Computed values

Q: What does PET-OMat-S (machine-learned potential) give for Li₃AuCl₄ (I4/mmm, no. 139)?
A: The shear modulus (Hill average) is 10.01 GPa, the Young's modulus (Hill average) is 27.18 GPa, the elastic constant C11 is 54.74 GPa, the elastic constant C12 is 42.26 GPa, the elastic constant C13 is 23.28 GPa and the elastic constant C33 is 29.39 GPa.

Q: What does MACE-MPA-0 (machine-learned potential) give for TiSiO4 (F-43m) (on the lattice of ZrSiO4)?
A: The shear modulus (Hill average) is 29.40 GPa, the Young's modulus (Hill average) is 74.97 GPa, the elastic constant C11 is 84.06 GPa, the elastic constant C12 is 41.27 GPa, the elastic constant C44 is 36.37 GPa and the Poisson's ratio (Hill average) is 0.275.

Q: What does PET-OMAD-S (machine-learned potential) give for ScInAlN3 (P3m1)?
A: The shear modulus (Hill average) is 120.0 GPa, the Young's modulus (Hill average) is 302.5 GPa, the elastic constant C11 is 388.7 GPa, the elastic constant C12 is 135.9 GPa, the elastic constant C13 is 102.0 GPa and the elastic constant C33 is 431.7 GPa.

Q: What does SevenNet-l3i5+D3(BJ) (machine-learned potential) give for ScAl3O6 (R3)?
A: The shear modulus (Hill average) is 116.5 GPa, the Young's modulus (Hill average) is 297.0 GPa, the elastic constant C11 is 401.7 GPa, the elastic constant C12 is 170.4 GPa, the elastic constant C13 is 121.3 GPa and the elastic constant C33 is 355.0 GPa.